{"formula": "MgPdZnGe", "sg": "F-43m", "xc": "r²SCAN, for the best-conducting or the mean polarisation", "lowest plasmon energy ħω_p (highest-conductivity or averaged polarization) [eV]": 12.83}
{"formula": "SnAlMgLi5", "sg": "R3m", "xc": "r²SCAN, for the best-conducting or the mean polarisation", "lowest plasmon energy ħω_p (highest-conductivity or averaged polarization) [eV]": 1.82}
{"formula": "TlMg2", "sg": "Pnma", "xc": "r²SCAN, for the best-conducting or the mean polarisation", "lowest plasmon energy ħω_p (highest-conductivity or averaged polarization) [eV]": 10.89}
{"formula": "Li3Pd2Bi2", "sg": "R3m", "xc": "r²SCAN, for the best-conducting or the mean polarisation", "lowest plasmon energy ħω_p (highest-conductivity or averaged polarization) [eV]": 2.47}
{"formula": "thorium(II) chloride (ThCl2)", "sg": "P-3m1", "xc": "r²SCAN, for the best-conducting or the mean polarisation", "lowest plasmon energy ħω_p (highest-conductivity or averaged polarization) [eV]": 2.53}
{"formula": "AlLi2B4", "sg": "R-3m", "xc": "r²SCAN, for the best-conducting or the mean polarisation", "remark": "above a zero of ε1 at 2.55 eV that is too damped to count", "lowest plasmon energy ħω_p (highest-conductivity or averaged polarization) [eV]": 19.10}
{"formula": "CaSbBr", "sg": "P4/nmm", "xc": "r²SCAN+rVV10, for the best-conducting or the mean polarisation", "remark": "above a zero of ε1 at 2.76 eV that is too damped to count", "lowest plasmon energy ħω_p (highest-conductivity or averaged polarization) [eV]": 11.54}
{"formula": "Sr2K7P", "sg": "P-3m1", "xc": "r²SCAN, for the best-conducting or the mean polarisation", "lowest plasmon energy ħω_p (highest-conductivity or averaged polarization) [eV]": 2.52}
{"formula": "PtZrSb", "sg": "F-43m", "xc": "r²SCAN, for the best-conducting or the mean polarisation", "lowest plasmon energy ħω_p (highest-conductivity or averaged polarization) [eV]": 14.58}
{"formula": "AgMg2Ca", "sg": "Cmcm", "case": "wavelength: 350, thickness: 10", "xc": "PBEsol, for the best-conducting or the mean polarisation", "lowest plasmon energy ħω_p (highest-conductivity or averaged polarization) [eV]": 8.73}
{"formula": "Cd2Hg", "sg": "I4/mmm", "xc": "r²SCAN, for the best-conducting or the mean polarisation", "lowest plasmon energy ħω_p (highest-conductivity or averaged polarization) [eV]": 7.38}
{"formula": "ordered PdGa0.5Al0.5", "sg": "Fm-3m", "case": "wavelength: 633, thickness: 10", "xc": "PBEsol, for the best-conducting or the mean polarisation", "remark": "above a zero of ε1 at 2.22 eV that is too damped to count", "lowest plasmon energy ħω_p (highest-conductivity or averaged polarization) [eV]": 18.18}
{"formula": "Rh2BaB2", "sg": "I4/mmm", "case": "wavelength: 633, thickness: 10", "xc": "PBEsol, for the best-conducting or the mean polarisation", "remark": "above a zero of ε1 at 1.15 eV that is too damped to count", "lowest plasmon energy ħω_p (highest-conductivity or averaged polarization) [eV]": 11.72}
{"formula": "Cu2Li3P2", "sg": "P-4m2", "xc": "r²SCAN, for the best-conducting or the mean polarisation", "lowest plasmon energy ħω_p (highest-conductivity or averaged polarization) [eV]": 1.82}
{"formula": "Ca2Mg3Ag", "sg": "P63/mmc", "xc": "r²SCAN, for the best-conducting or the mean polarisation", "lowest plasmon energy ħω_p (highest-conductivity or averaged polarization) [eV]": 9.64}
{"formula": "AuCs2", "sg": "Fm-3m", "xc": "r²SCAN, for the best-conducting or the mean polarisation", "lowest plasmon energy ħω_p (highest-conductivity or averaged polarization) [eV]": 2.16}
{"formula": "SrNiSn2", "sg": "Cmcm", "xc": "r²SCAN, for the best-conducting or the mean polarisation", "remark": "above a zero of ε1 at 1.90 eV that is too damped to count", "lowest plasmon energy ħω_p (highest-conductivity or averaged polarization) [eV]": 12.53}
{"formula": "SnIn4", "sg": "I4/m", "xc": "r²SCAN+rVV10, for the best-conducting or the mean polarisation", "lowest plasmon energy ħω_p (highest-conductivity or averaged polarization) [eV]": 11.65}
{"formula": "InZr2C MAX phase", "sg": "P63/mmc", "case": "wavelength: 450, thickness: 10", "xc": "PBEsol, for the best-conducting or the mean polarisation", "lowest plasmon energy ħω_p (highest-conductivity or averaged polarization) [eV]": 15.28}
{"formula": "ThOCl", "sg": "P4/nmm", "xc": "r²SCAN, for the best-conducting or the mean polarisation", "remark": "above a zero of ε1 at 1.70 eV that is too damped to count", "lowest plasmon energy ħω_p (highest-conductivity or averaged polarization) [eV]": 14.47}
{"formula": "YSbTe4", "sg": "P4/nmm", "case": "wavelength: 850, thickness: 10", "xc": "r²SCAN, for the best-conducting or the mean polarisation", "lowest plasmon energy ħω_p (highest-conductivity or averaged polarization) [eV]": 17.28}
{"formula": "Al2Zn2Sr", "sg": "I4/mmm", "xc": "r²SCAN, for the best-conducting or the mean polarisation", "remark": "above a zero of ε1 at 1.57 eV that is too damped to count", "lowest plasmon energy ħω_p (highest-conductivity or averaged polarization) [eV]": 12.68}
{"formula": "NaCl-type scandium monobismuthide", "xc": "r²SCAN, for the best-conducting or the mean polarisation", "remark": "above a zero of ε1 at 0.53 eV that is too damped to count", "lowest plasmon energy ħω_p (highest-conductivity or averaged polarization) [eV]": 15.27}
{"formula": "Os2BaB2", "sg": "I4/mmm", "case": "wavelength: 633, thickness: 10", "xc": "PBEsol, for the best-conducting or the mean polarisation", "remark": "above a zero of ε1 at 1.24 eV that is too damped to count", "lowest plasmon energy ħω_p (highest-conductivity or averaged polarization) [eV]": 12.43}